DFT results

Q: What does DFT (PBE) give for CaMnPb2 (I-4m2)?
A: The lattice parameter a is 4.553 Å, the cell length c is 20.86 Å, the crystal density is 7.826 g cm⁻³, the mean distance to the closest neighbouring atom is 3.051 Å, the shortest Pb nearest-neighbour distance is 2.837 Å and the longest Pb bond length in the first coordination shell is 3.564 Å.

Q: What does DFT (PBEsol) give for BaAl₂ZrO₆ (R32)?
A: The calculated lowest direct band-gap energy E_dir is 3.095 eV.

Task: estimate the DFT-LDA result for MgCuPCl (I-4m2).
Answer: density of states N(E) averaged over approximately E_F ± 0.2 eV 0.473 states/eV per atom

Q: What does PET-OMat-S (machine-learned potential) give for Cu₂InGaO₄ (P-3m1) (+0.8% isotropic strain within the (10-10) plane) (remark: without LO-TO splitting)?
A: The highest-frequency Γ mode without LO–TO splitting is 673 cm^-1.